Simulation summary

According to optB86b-vdW, a sheet of InSbSe3 has a direction-averaged hole mass mh (harmonic mean) of 0.390 m₀.